Simulation summary

DFT-r2SCAN run on La substituting for W in amorphous W2C, mean over sites (remark: not checked against measurements; a learned potential made the glass; some hops differ from the host atom's; only 2 sites gave a value; sites were chosen for an easy hop of the host's atom) finished: binding energy to a neighbouring W vacancy (positive if they attract) = 1.59 eV
PBEsol on r2SCAN geometries run on P substituting for W in amorphous Ru46W28N26, mean over sites (remark: not checked against measurements; a learned potential made the glass; some hops differ from the host atom's; only 1 site gave a value; sites were chosen for an easy hop of the host's atom) finished: binding energy to a neighbouring W vacancy (positive if they attract) = 1.24 eV, activation energy of the vacancy hop relative to W's own (barrier difference less binding) = 0.26 eV
DFT-r2SCAN run on Li substituting for W in amorphous Ta40W35Si25, mean over sites (remark: not checked against measurements; a learned potential made the glass; only 1 site gave a value; sites were chosen for an easy hop of the host's atom) finished: binding energy to a neighbouring W vacancy (positive if they attract) = 0.04 eV, barrier to hop into a neighbouring W vacancy = 1.33 eV, activation energy of the vacancy hop relative to W's own (barrier difference less binding) = -1.48 eV
RPBE on r2SCAN geometries run on Mg substituting for W in amorphous W36Si14N50, mean over sites (remark: not checked against measurements; a learned potential made the glass; only 1 site gave a value; sites were chosen for an easy hop of the host's atom) finished: binding energy to a neighbouring W vacancy (positive if they attract) = 0.65 eV, activation energy of the vacancy hop relative to W's own (barrier difference less binding) = -0.76 eV
DFT-r2SCAN run on P substituting for W in amorphous W2N, mean over sites (remark: not checked against measurements; a learned potential made the glass; some hops differ from the host atom's; sites were chosen for an easy hop of the host's atom) finished: binding energy to a neighbouring W vacancy (positive if they attract) = 0.15 eV
RPBE on r2SCAN geometries run on Na substituting for W in amorphous W36Si14N50, mean over sites (remark: not checked against measurements; a learned potential made the glass; only 1 site gave a value; sites were chosen for an easy hop of the host's atom) finished: binding energy to a neighbouring W vacancy (positive if they attract) = 0.41 eV, activation energy of the vacancy hop relative to W's own (barrier difference less binding) = -0.85 eV
DFT-r2SCAN run on P on W's site in amorphous W2C, mean over sites (remark: not checked against measurements; a learned potential made the glass; only 2 sites gave a value; sites were chosen for an easy hop of the host's atom) finished: binding energy to a neighbouring W vacancy (positive if they attract) = -0.75 eV